Compound  Symmetry  Case  Functional  Isotropic part of the nitrogen-14 hyperfine tensor [MHz]  ¹⁴N dipolar HFCC A_dip (A∥ = A_iso + 2A_dip) [MHz]  e²Qq/h (¹⁴N) [MHz]  EFG asymmetry parameter η  ∫(ρ↑ − ρ↓) dV over the atom's Voronoi cell [electrons]  net s-electron spin within the atom's projector augmented-wave sphere [electrons]
beta-silicon nitride  P6_3/m  substitutional Mg on the Si site (MgSi), charge 0, spin 1, about Cs symmetry, nucleus: N with 2 Si at 1.73 to 1.74 Å and 1 Mg at 1.98 Å, with the most spin  HSE06  11.7  17.7  4.85  0.70  0.732  0.018